[r2SCAN with spin-orbit coupling] Sr₃As₄ (Fdd2): r²SCAN band gap including spin–orbit coupling = 0.83 eV
[r2SCAN with spin-orbit coupling] NaTlS₃ (Cmc2₁): r²SCAN band gap including spin–orbit coupling = 0.64 eV